Relaxed structures from a DFT study of the ligand transfer F* + Al(CH3)3 → CH3* + AlF(CH3)2, which hands CH3 to a top Sc atom (originally bonded to 6 F) on ScF3(100) at its sixfold site

They can include metastable forms and reference structures, such as a clean host or a free molecule. Learned potentials proposed many of the starting structures, and made any amorphous part.

A slab (AlC3F90H9Sc30), relaxed in r2SCAN+rVV10 with the first 35 atoms held:
133
Lattice="12.7155 0 0 0 12.7155 0 0 0 30" pbc="T T F"
F 8.837 1.39 6.002
F 1.21 3.934 6.002
F 6.298 6.477 6
F 11.379 9.02 6.001
F 3.749 11.561 6.002
Sc 8.912 1.263 7.825
Sc 1.282 3.806 7.824
Sc 6.368 6.349 7.822
Sc 11.455 8.892 7.823
Sc 3.825 11.435 7.824
F 10.866 0.598 7.906
F 0.639 1.844 7.917
F 3.237 3.141 7.907
F 5.725 4.387 7.915
F 8.323 5.684 7.906
F 10.812 6.931 7.918
F 0.694 8.227 7.902
F 3.183 9.474 7.919
F 5.78 10.771 7.904
F 8.268 12.017 7.918
F 4.487 0.663 8.087
F 6.963 1.904 8.101
F 9.573 3.205 8.089
F 12.049 4.447 8.099
F 1.943 5.748 8.091
F 4.419 6.989 8.096
F 7.029 8.292 8.088
F 9.506 9.533 8.1
F 12.117 10.835 8.087
F 1.877 12.076 8.102
Sc 0.005 0.001 8.293
Sc 5.091 2.544 8.293
Sc 10.177 5.087 8.293
Sc 2.548 7.63 8.292
Sc 7.634 10.173 8.293
F 8.983 1.142 10.017
F 1.358 3.731 9.971
F 6.407 6.204 9.967
F 11.485 8.848 10.012
F 3.881 11.327 9.959
F 12.567 0.097 10.201
F 5.009 2.688 10.209
F 10.103 5.194 10.207
F 2.514 7.743 10.209
F 7.618 10.346 10.2
Sc 1.283 3.817 11.924
Sc 6.369 6.352 11.918
F 6.973 8.273 11.868
Sc 3.814 11.446 11.909
F 1.881 12.026 11.903
F 4.395 0.661 12.007
Sc 8.904 1.259 11.994
F 6.971 1.859 11.986
F 9.526 3.184 12.015
F 12.076 4.42 12.013
F 4.444 6.957 12.037
Sc 11.451 8.886 11.992
F 0.678 1.899 12.076
F 1.887 5.736 12.052
F 10.843 6.971 12.14
F 0.665 8.306 12.129
F 9.523 9.504 12.129
F 12.048 10.827 12.146
F 5.725 10.869 12.112
Sc 0.01 0.003 12.221
F 3.19 3.219 12.218
F 5.762 4.445 12.224
F 8.273 5.741 12.193
F 3.234 9.533 12.206
Sc 7.617 10.158 12.24
F 10.829 0.658 12.289
Sc 5.096 2.54 12.272
Sc 10.178 5.073 12.275
Sc 2.553 7.633 12.275
F 8.309 12.054 12.27
F 8.796 1.472 14.033
F 1.174 3.843 14.003
F 6.346 6.551 13.986
F 11.503 8.827 14.047
F 3.725 11.582 13.987
F 0.379 0.069 14.169
F 5.158 2.424 14.228
F 10.235 5.022 14.236
F 2.546 7.545 14.234
F 7.343 9.892 14.153
F 8.195 12.058 15.692
F 10.877 0.665 15.765
F 9.49 9.497 15.809
Sc 1.275 3.828 15.919
Sc 6.349 6.374 15.899
F 12.087 10.846 15.881
Sc 3.795 11.46 15.903
Sc 8.907 1.217 15.99
Sc 11.405 8.92 16.011
F 3.145 3.188 16.086
F 5.75 4.489 16.11
F 8.215 5.73 16.14
F 3.166 9.59 16.095
Sc 0.025 0.014 16.157
F 9.544 3.098 16.248
F 4.476 6.96 16.217
F 10.805 7.036 16.247
F 0.584 8.307 16.218
Sc 7.595 10.16 16.218
F 5.63 10.811 16.247
F 4.416 0.591 16.26
F 7.043 1.84 16.335
F 0.68 1.942 16.309
F 12.129 4.411 16.272
F 1.883 5.672 16.284
Sc 5.108 2.54 16.366
Sc 10.162 5.066 16.384
Sc 2.524 7.642 16.374
F 6.943 8.205 16.386
F 1.944 12.062 16.384
H 9.406 12.355 17.499
H 10.358 9.975 17.75
F 7.958 10.412 18.012
F 12.407 12.57 18.111
H 10.049 1.251 18.155
F 4.976 2.655 18.189
F 10.113 5.073 18.215
F 2.568 7.757 18.202
H 12.158 9.802 18.171
C 9.6 0.272 18.369
C 11.133 9.981 18.524
H 8.685 0.376 18.95
Al 11.084 11.886 19.203
H 10.876 9.211 19.252
C 11.589 12.239 21.047
H 11.727 0.592 21.236
H 12.521 11.738 21.324
H 10.826 11.893 21.749

A slab (AlC3F90H9Sc30), relaxed in r2SCAN+rVV10 with the first 35 atoms held:
133
Lattice="12.7155 0 0 0 12.7155 0 0 0 30" pbc="T T F"
F 8.837 1.39 6.002
F 1.21 3.934 6.002
F 6.298 6.477 6
F 11.379 9.02 6.001
F 3.749 11.561 6.002
Sc 8.912 1.263 7.825
Sc 1.282 3.806 7.824
Sc 6.368 6.349 7.822
Sc 11.455 8.892 7.823
Sc 3.825 11.435 7.824
F 10.866 0.598 7.906
F 0.639 1.844 7.917
F 3.237 3.141 7.907
F 5.725 4.387 7.915
F 8.323 5.684 7.906
F 10.812 6.931 7.918
F 0.694 8.227 7.902
F 3.183 9.474 7.919
F 5.78 10.771 7.904
F 8.268 12.017 7.918
F 4.487 0.663 8.087
F 6.963 1.904 8.101
F 9.573 3.205 8.089
F 12.049 4.447 8.099
F 1.943 5.748 8.091
F 4.419 6.989 8.096
F 7.029 8.292 8.088
F 9.506 9.533 8.1
F 12.117 10.835 8.087
F 1.877 12.076 8.102
Sc 0.005 0.001 8.293
Sc 5.091 2.544 8.293
Sc 10.177 5.087 8.293
Sc 2.548 7.63 8.292
Sc 7.634 10.173 8.293
F 9 1.204 10.016
F 1.289 3.703 10.016
F 6.379 6.264 9.967
F 11.529 8.802 9.958
F 3.917 11.313 9.969
F 12.605 0.196 10.197
F 5.046 2.661 10.207
F 10.155 5.137 10.206
F 2.48 7.769 10.211
F 7.525 10.268 10.207
Sc 6.355 6.35 11.923
Sc 11.449 8.9 11.908
F 12.056 10.824 11.94
Sc 3.825 11.437 11.919
F 1.903 12.066 11.883
F 4.458 0.633 12.012
Sc 8.912 1.262 11.996
F 6.996 1.901 12.018
Sc 1.284 3.81 11.995
F 1.881 5.743 11.999
F 8.261 5.732 12.047
F 4.438 6.979 12.042
F 6.971 8.271 12.046
F 9.524 9.503 11.99
F 3.194 3.176 12.138
F 10.859 6.992 12.072
F 8.298 12.057 12.112
F 9.54 3.184 12.159
F 5.734 4.449 12.195
F 12.069 4.419 12.154
F 0.64 8.309 12.217
F 3.201 9.537 12.206
F 5.719 10.819 12.247
Sc 0.016 12.707 12.212
F 10.832 0.645 12.277
F 0.664 1.89 12.268
Sc 5.097 2.535 12.276
Sc 10.169 5.098 12.252
Sc 2.54 7.626 12.277
Sc 7.634 10.167 12.27
F 8.747 1.224 14.045
F 1.397 3.937 14.041
F 6.376 6.425 14
F 11.352 9.007 13.989
F 3.658 11.602 13.987
F 5.119 2.439 14.235
F 10.019 5.39 14.172
F 2.596 7.515 14.235
F 7.73 10.122 14.227
F 0.207 12.344 14.155
F 10.851 0.593 15.807
F 0.642 1.852 15.798
F 9.499 3.23 15.774
F 12.068 4.512 15.777
Sc 6.352 6.374 15.921
Sc 11.434 8.91 15.907
Sc 3.812 11.449 15.894
Sc 8.933 1.31 16.006
Sc 1.232 3.805 16.003
F 5.732 4.495 16.126
F 0.591 8.283 16.081
F 3.198 9.575 16.103
F 5.683 10.833 16.078
Sc 0.022 12.682 16.139
F 3.115 3.151 16.182
Sc 10.159 5.113 16.242
F 6.976 8.241 16.201
F 8.323 12.131 16.226
F 4.435 0.574 16.282
F 7.058 1.911 16.309
F 1.869 5.667 16.338
F 8.2 5.771 16.337
F 4.497 6.974 16.297
F 10.814 7.078 16.307
F 9.597 9.549 16.283
F 12.084 10.758 16.34
Sc 5.085 2.545 16.382
Sc 2.533 7.615 16.374
Sc 7.636 10.199 16.368
F 1.949 12.049 16.361
H 10.152 2.31 17.628
H 12.434 3.458 17.636
F 10.373 4.727 18.036
F 12.578 0.285 18.095
H 1.301 2.625 18.137
H 9.846 0.561 18.163
F 5.025 2.633 18.211
F 2.452 7.804 18.193
F 7.536 10.211 18.197
C 0.361 3.1 18.446
C 10.048 1.601 18.454
H 9.263 1.961 19.119
H 0.571 3.936 19.112
Al 11.93 1.61 19.202
C 12.219 1.051 21.041
H 0.559 0.846 21.244
H 11.659 0.147 21.293
H 11.908 1.823 21.752

A slab (AlC3F90H9Sc30), relaxed in r2SCAN+rVV10 with the first 35 atoms held:
133
Lattice="12.7155 0 0 0 12.7155 0 0 0 30" pbc="T T F"
F 8.837 1.39 6.002
F 1.21 3.934 6.002
F 6.298 6.477 6
F 11.379 9.02 6.001
F 3.749 11.561 6.002
Sc 8.912 1.263 7.825
Sc 1.282 3.806 7.824
Sc 6.368 6.349 7.822
Sc 11.455 8.892 7.823
Sc 3.825 11.435 7.824
F 10.866 0.598 7.906
F 0.639 1.844 7.917
F 3.237 3.141 7.907
F 5.725 4.387 7.915
F 8.323 5.684 7.906
F 10.812 6.931 7.918
F 0.694 8.227 7.902
F 3.183 9.474 7.919
F 5.78 10.771 7.904
F 8.268 12.017 7.918
F 4.487 0.663 8.087
F 6.963 1.904 8.101
F 9.573 3.205 8.089
F 12.049 4.447 8.099
F 1.943 5.748 8.091
F 4.419 6.989 8.096
F 7.029 8.292 8.088
F 9.506 9.533 8.1
F 12.117 10.835 8.087
F 1.877 12.076 8.102
Sc 0.005 0.001 8.293
Sc 5.091 2.544 8.293
Sc 10.177 5.087 8.293
Sc 2.548 7.63 8.292
Sc 7.634 10.173 8.293
F 8.939 1.175 9.971
F 1.349 3.705 9.96
F 6.463 6.226 9.966
F 11.541 8.838 10.014
F 3.835 11.339 10.016
F 12.683 0.053 10.206
F 5.024 2.684 10.209
F 10.078 5.18 10.209
F 2.437 7.812 10.197
F 7.576 10.296 10.206
Sc 8.897 1.264 11.925
Sc 1.275 3.818 11.91
F 1.875 5.735 11.941
Sc 6.364 6.351 11.917
F 4.45 6.98 11.875
F 4.422 0.658 11.991
F 6.983 1.889 12.039
F 12.064 4.412 11.999
F 7.002 8.263 12.013
Sc 11.456 8.891 11.994
F 9.538 9.533 12.002
Sc 3.829 11.438 11.994
F 10.808 0.649 12.08
F 0.682 1.901 12.074
F 9.514 3.183 12.054
F 10.842 6.973 12.124
F 1.893 12.053 12.147
Sc 0 0.012 12.232
F 3.181 3.219 12.216
F 5.746 4.448 12.199
F 8.264 5.733 12.234
Sc 2.561 7.619 12.235
F 5.738 10.813 12.156
F 12.081 10.822 12.161
F 8.284 12.078 12.193
Sc 5.082 2.54 12.272
Sc 10.175 5.082 12.274
F 0.657 8.283 12.27
F 3.207 9.526 12.261
Sc 7.642 10.163 12.275
F 8.922 1.329 14.006
F 1.169 3.88 13.992
F 6.221 6.501 13.984
F 11.269 8.893 14.039
F 3.911 11.6 14.045
F 2.765 7.248 14.144
F 12.594 0.298 14.186
F 5.147 2.424 14.228
F 10.264 5.038 14.233
F 7.658 10.077 14.235
F 0.654 8.194 15.705
F 3.214 9.49 15.736
F 12.056 10.874 15.829
Sc 8.891 1.277 15.923
Sc 1.263 3.821 15.909
Sc 6.349 6.353 15.896
F 1.87 12.1 15.879
Sc 11.496 8.911 16
Sc 3.793 11.405 16.003
F 3.125 3.159 16.076
F 5.751 4.466 16.102
F 8.225 5.729 16.1
F 8.301 12.111 16.129
Sc 12.701 0.029 16.181
F 9.528 3.132 16.201
Sc 2.558 7.601 16.204
F 5.672 10.783 16.222
F 4.408 0.574 16.296
F 10.766 0.668 16.344
F 7.042 1.867 16.295
F 0.646 1.956 16.338
F 12.126 4.418 16.276
F 1.908 5.637 16.325
F 10.869 7.034 16.261
F 6.994 8.194 16.278
F 9.613 9.532 16.273
Sc 5.074 2.519 16.362
Sc 10.174 5.1 16.377
F 4.508 6.937 16.358
Sc 7.646 10.155 16.383
H 0.345 9.348 17.544
H 2.688 10.356 17.69
F 2.337 8.002 17.994
F 0.162 12.411 18.134
F 4.979 2.669 18.186
F 10.076 5.065 18.205
H 11.458 10.03 18.183
F 7.661 10.265 18.211
H 2.929 12.133 18.173
C 12.435 9.586 18.408
C 2.733 11.101 18.491
H 12.322 8.69 19.017
H 3.508 10.789 19.191
Al 0.841 11.071 19.209
C 0.537 11.583 21.06
H 12.192 11.743 21.275
H 1.064 12.503 21.327
H 0.884 10.81 21.752

A slab (CF89H3Sc30), relaxed in r2SCAN+rVV10 with the first 35 atoms held:
123
Lattice="12.7155 0 0 0 12.7155 0 0 0 30" pbc="T T F"
F 8.837 1.39 6.002
F 1.21 3.934 6.002
F 6.298 6.477 6
F 11.379 9.02 6.001
F 3.749 11.561 6.002
Sc 8.912 1.263 7.825
Sc 1.282 3.806 7.824
Sc 6.368 6.349 7.822
Sc 11.455 8.892 7.823
Sc 3.825 11.435 7.824
F 10.866 0.598 7.906
F 0.639 1.844 7.917
F 3.237 3.141 7.907
F 5.725 4.387 7.915
F 8.323 5.684 7.906
F 10.812 6.931 7.918
F 0.694 8.227 7.902
F 3.183 9.474 7.919
F 5.78 10.771 7.904
F 8.268 12.017 7.918
F 4.487 0.663 8.087
F 6.963 1.904 8.101
F 9.573 3.205 8.089
F 12.049 4.447 8.099
F 1.943 5.748 8.091
F 4.419 6.989 8.096
F 7.029 8.292 8.088
F 9.506 9.533 8.1
F 12.117 10.835 8.087
F 1.877 12.076 8.102
Sc 0.005 0.001 8.293
Sc 5.091 2.544 8.293
Sc 10.177 5.087 8.293
Sc 2.548 7.63 8.292
Sc 7.634 10.173 8.293
F 8.976 1.149 9.977
F 1.351 3.696 9.972
F 6.432 6.236 9.973
F 11.516 8.775 9.975
F 3.899 11.32 9.973
F 12.633 0.138 10.204
F 5.013 2.679 10.208
F 10.098 5.227 10.208
F 2.47 7.763 10.208
F 7.555 10.312 10.209
Sc 8.914 1.263 11.93
Sc 1.283 3.804 11.925
Sc 6.368 6.349 11.927
Sc 11.455 8.894 11.93
Sc 3.823 11.435 11.926
F 4.466 0.633 12.004
F 6.997 1.903 11.987
F 9.552 3.179 11.999
F 12.083 4.448 11.982
F 1.923 5.719 12.001
F 4.453 6.988 11.989
F 7.005 8.264 11.998
F 9.537 9.53 11.994
F 12.093 10.805 11.988
F 1.911 12.074 11.966
F 10.809 0.63 12.214
F 0.649 1.907 12.189
F 3.182 3.172 12.216
F 5.734 4.45 12.198
F 8.268 5.717 12.213
F 10.82 6.995 12.211
F 0.637 8.257 12.212
F 3.191 9.534 12.2
F 5.721 10.801 12.222
F 8.275 12.079 12.206
Sc 5.098 2.534 12.272
Sc 10.185 5.079 12.271
Sc 2.552 7.619 12.271
Sc 7.638 10.164 12.272
Sc 0.012 12.705 12.273
F 8.832 1.411 13.997
F 1.193 3.945 13.989
F 6.285 6.491 13.992
F 11.382 9.058 13.997
F 3.714 11.582 13.992
F 5.176 2.424 14.226
F 10.25 4.962 14.226
F 2.617 7.497 14.226
F 7.702 10.045 14.228
F 0.088 12.584 14.211
Sc 8.913 1.269 15.911
Sc 1.283 3.81 15.903
Sc 6.364 6.353 15.907
Sc 11.452 8.91 15.911
Sc 3.813 11.44 15.905
F 10.777 0.617 16.124
F 0.687 1.928 16.128
F 3.155 3.172 16.084
F 5.763 4.473 16.128
F 8.236 5.713 16.106
F 10.842 7.028 16.108
F 0.603 8.253 16.098
F 3.21 9.557 16.097
F 5.683 10.796 16.099
F 8.296 12.104 16.117
F 4.462 0.567 16.262
F 7.061 1.871 16.31
F 9.553 3.112 16.287
F 12.144 4.411 16.289
F 1.916 5.651 16.295
F 4.511 6.952 16.295
F 7 8.196 16.282
F 9.596 9.506 16.298
Sc 5.101 2.527 16.372
Sc 10.19 5.079 16.371
Sc 2.553 7.616 16.372
Sc 7.635 10.16 16.374
F 12.095 10.74 16.35
F 1.972 12.036 16.361
Sc 0.016 12.711 16.428
F 4.991 2.635 18.194
F 10.129 5.207 18.194
F 2.482 7.76 18.194
F 7.542 10.277 18.196
C 12.589 0.255 18.573
H 12.171 1.237 18.826
H 11.937 12.217 19.028
H 0.848 0.183 19.071

A slab (AlC3F90H9Sc30), relaxed in r2SCAN+rVV10 with the first 35 atoms held:
133
Lattice="12.7155 0 0 0 12.7155 0 0 0 30" pbc="T T F"
F 8.837 1.39 6.002
F 1.21 3.934 6.002
F 6.298 6.477 6
F 11.379 9.02 6.001
F 3.749 11.561 6.002
Sc 8.912 1.263 7.825
Sc 1.282 3.806 7.824
Sc 6.368 6.349 7.822
Sc 11.455 8.892 7.823
Sc 3.825 11.435 7.824
F 10.866 0.598 7.906
F 0.639 1.844 7.917
F 3.237 3.141 7.907
F 5.725 4.387 7.915
F 8.323 5.684 7.906
F 10.812 6.931 7.918
F 0.694 8.227 7.902
F 3.183 9.474 7.919
F 5.78 10.771 7.904
F 8.268 12.017 7.918
F 4.487 0.663 8.087
F 6.963 1.904 8.101
F 9.573 3.205 8.089
F 12.049 4.447 8.099
F 1.943 5.748 8.091
F 4.419 6.989 8.096
F 7.029 8.292 8.088
F 9.506 9.533 8.1
F 12.117 10.835 8.087
F 1.877 12.076 8.102
Sc 0.005 0.001 8.293
Sc 5.091 2.544 8.293
Sc 10.177 5.087 8.293
Sc 2.548 7.63 8.292
Sc 7.634 10.173 8.293
F 8.966 1.133 9.971
F 1.357 3.711 9.974
F 6.465 6.228 9.97
F 11.533 8.779 10.011
F 3.904 11.319 9.973
F 12.634 0.14 10.202
F 5.011 2.676 10.209
F 10.078 5.244 10.205
F 2.415 7.794 10.199
F 7.54 10.311 10.208
Sc 8.914 1.262 11.924
F 9.533 3.18 11.937
Sc 1.276 3.804 11.928
Sc 6.364 6.354 11.92
F 4.445 6.984 11.856
Sc 3.827 11.438 11.924
F 4.458 0.638 12.021
F 6.991 1.896 11.999
F 12.078 4.442 11.975
F 1.917 5.725 12.012
F 6.994 8.265 12.015
Sc 11.454 8.891 11.994
F 9.529 9.524 11.973
F 12.103 10.807 12.013
F 1.916 12.071 11.956
F 10.811 0.635 12.211
F 0.655 1.911 12.165
F 3.182 3.186 12.216
F 5.737 4.453 12.196
F 10.826 6.975 12.228
Sc 2.562 7.62 12.219
F 3.202 9.53 12.201
F 5.723 10.81 12.221
F 8.277 12.081 12.214
Sc 5.096 2.54 12.271
Sc 10.174 5.072 12.261
F 8.255 5.729 12.261
F 0.658 8.251 12.283
Sc 7.644 10.165 12.272
Sc 0.014 12.705 12.267
F 8.848 1.441 13.991
F 1.187 3.939 14.005
F 6.137 6.523 13.988
F 11.32 9.063 14.019
F 3.712 11.56 13.996
F 5.154 2.454 14.229
F 10.224 4.82 14.198
F 2.869 7.425 14.177
F 7.685 10.053 14.228
F 0.145 12.669 14.2
F 0.71 8.223 15.622
Sc 8.918 1.278 15.904
Sc 1.259 3.805 15.92
Sc 6.328 6.376 15.894
F 10.843 6.958 15.884
Sc 3.833 11.451 15.905
F 8.189 5.71 15.981
Sc 11.495 8.859 16
F 10.784 0.623 16.099
F 3.144 3.202 16.116
F 5.714 4.507 16.149
F 3.235 9.534 16.123
F 5.693 10.799 16.106
F 8.294 12.117 16.118
F 4.459 0.58 16.247
F 0.693 1.933 16.169
Sc 2.538 7.622 16.165
F 12.148 10.75 16.197
F 7.054 1.89 16.274
F 9.542 3.108 16.342
F 12.126 4.412 16.306
Sc 10.156 5.09 16.315
F 1.918 5.685 16.273
F 6.972 8.204 16.28
F 9.605 9.488 16.286
Sc 5.097 2.543 16.37
F 4.467 6.98 16.435
Sc 7.673 10.159 16.368
F 1.994 12.021 16.373
Sc 0.017 12.686 16.404
F 12.047 8.489 17.929
F 10.001 5.343 18.123
F 1.954 7.922 18.054
F 5.01 2.623 18.197
F 7.537 10.28 18.19
C 12.582 0.17 18.557
H 0.064 5.469 18.567
H 12.058 1.094 18.834
H 0.851 0.204 19.037
H 12.03 12.054 19.011
Al 0.504 7.917 19.156
C 0.202 6.028 19.497
H 1.049 5.585 20.029
H 1.009 10.295 19.953
H 12.024 5.834 20.094
C 0.772 9.344 20.439
H 12.596 9.519 21.048
H 1.588 9.126 21.133

A slab (AlC3F90H9Sc30), relaxed in r2SCAN+rVV10 with the first 35 atoms held:
133
Lattice="12.7155 0 0 0 12.7155 0 0 0 30" pbc="T T F"
F 8.837 1.39 6.002
F 1.21 3.934 6.002
F 6.298 6.477 6
F 11.379 9.02 6.001
F 3.749 11.561 6.002
Sc 8.912 1.263 7.825
Sc 1.282 3.806 7.824
Sc 6.368 6.349 7.822
Sc 11.455 8.892 7.823
Sc 3.825 11.435 7.824
F 10.866 0.598 7.906
F 0.639 1.844 7.917
F 3.237 3.141 7.907
F 5.725 4.387 7.915
F 8.323 5.684 7.906
F 10.812 6.931 7.918
F 0.694 8.227 7.902
F 3.183 9.474 7.919
F 5.78 10.771 7.904
F 8.268 12.017 7.918
F 4.487 0.663 8.087
F 6.963 1.904 8.101
F 9.573 3.205 8.089
F 12.049 4.447 8.099
F 1.943 5.748 8.091
F 4.419 6.989 8.096
F 7.029 8.292 8.088
F 9.506 9.533 8.1
F 12.117 10.835 8.087
F 1.877 12.076 8.102
Sc 0.005 0.001 8.293
Sc 5.091 2.544 8.293
Sc 10.177 5.087 8.293
Sc 2.548 7.63 8.292
Sc 7.634 10.173 8.293
F 8.951 1.149 9.969
F 1.332 3.658 9.972
F 6.431 6.228 9.976
F 11.535 8.755 9.971
F 3.872 11.313 10.012
F 12.669 0.166 10.203
F 5.019 2.693 10.208
F 10.103 5.245 10.209
F 2.464 7.828 10.198
F 7.559 10.323 10.204
Sc 8.906 1.265 11.923
Sc 1.279 3.804 11.922
F 1.901 5.727 11.868
Sc 6.367 6.346 11.93
Sc 11.453 8.898 11.92
F 4.451 0.643 11.988
F 6.989 1.894 12.01
F 9.529 3.192 11.975
F 12.076 4.433 11.997
F 4.442 6.974 11.974
F 6.994 8.261 11.976
F 9.539 9.518 11.952
F 12.081 10.809 11.95
Sc 3.82 11.433 11.996
F 1.895 12.057 12.024
F 10.807 0.648 12.145
F 3.18 3.193 12.215
F 5.742 4.448 12.208
F 8.267 5.731 12.23
F 10.831 6.995 12.224
Sc 2.545 7.609 12.217
F 0.639 8.262 12.233
F 5.733 10.797 12.222
F 8.285 12.077 12.226
F 0.658 1.914 12.255
Sc 5.09 2.53 12.273
Sc 10.181 5.08 12.268
F 3.195 9.507 12.271
Sc 7.64 10.16 12.259
Sc 0.002 12.709 12.268
F 8.887 1.444 13.986
F 1.243 4.073 13.992
F 6.259 6.509 14.005
F 11.382 9.091 13.992
F 3.772 11.625 14.022
F 5.156 2.443 14.23
F 10.253 4.961 14.225
F 2.545 7.236 14.171
F 7.777 9.952 14.198
F 12.642 12.579 14.201
F 3.162 9.448 15.622
Sc 8.907 1.267 15.899
Sc 1.281 3.83 15.897
Sc 6.356 6.349 15.918
Sc 11.432 8.922 15.902
F 5.713 10.741 15.927
F 0.662 1.956 16.027
Sc 3.805 11.375 16.006
F 8.288 12.097 15.974
F 3.145 3.201 16.109
F 5.743 4.477 16.136
F 8.229 5.718 16.084
F 10.849 7.031 16.103
F 0.604 8.225 16.087
F 10.751 0.61 16.216
Sc 2.547 7.622 16.159
F 1.905 12.005 16.168
F 4.445 0.551 16.273
F 7.057 1.866 16.303
F 9.548 3.119 16.28
F 12.149 4.437 16.294
F 4.465 6.953 16.293
F 6.976 8.186 16.339
F 9.586 9.487 16.289
Sc 7.62 10.166 16.316
Sc 5.086 2.494 16.373
Sc 10.182 5.079 16.363
F 1.906 5.691 16.425
F 12.084 10.727 16.402
Sc 0.014 12.713 16.398
F 3.739 10.715 17.935
F 2.628 8.273 18.044
F 7.591 10.432 18.131
F 5.009 2.656 18.194
F 10.121 5.217 18.187
C 0.051 0.344 18.539
H 12.31 1.313 18.778
H 1.071 0.356 18.942
H 5.988 9.005 19.101
H 12.208 12.3 19.1
Al 3.45 9.446 19.169
H 5.096 7.505 19.392
C 5.129 8.576 19.623
H 1.196 10.468 19.829
C 2.075 10.101 20.367
H 5.352 8.65 20.691
H 2.431 10.931 20.984
H 1.731 9.325 21.057
